First-principles data

| Crystal | Space group | Case | Functional | Result |
|---|---|---|---|---|
| CoNiSi4 | P4/mmm | at 3 GPa | LDA | DOS within ~0.2 eV of E<sub>F</sub> 0.176 states/eV per atom |
| Cd<sub>3</sub>MgSe<sub>2</sub>Te<sub>2</sub> | Pm | - | PET-OMAD-S (machine-learned potential) | lowest zone-center optical phonon frequency (negative if imaginary) 27.05 cm⁻¹ |
| barium palladium nickel arsenide (BaPdNiAs<sub>2</sub>) | I-4m2 | -0.5% biaxial strain in the (110) plane | PBEsol | volume per atom 20.4 Å³ per atom |
| potassium metaantimonate | Pm-3m | at 2 GPa | WC | density of states at the Fermi energy 0.146 states/eV per atom |